Calculated properties

[DFT (r2SCAN)] amorphous InGaZnO4, O atom (bonded to 1 Ga and 3 Zn; 2.87 Å from the defect) at an O vacancy (charge 0; the missing O was bonded to 3 In and 1 Ga; nearest metals Ga at 1.4 Å, In at 1.9 Å, In at 2.2 Å, In at 2.6 Å and Ga at 3.4 Å) (remark: not checked against measurements; a learned potential made the glass; with the core hole its sign may differ): O 1s binding energy shift without final-state effects, relative to the O average in the defect-free film = 0.26 eV, O 1s binding energy shift without final-state effects, relative to the same atom in the absence of the defect = -0.19 eV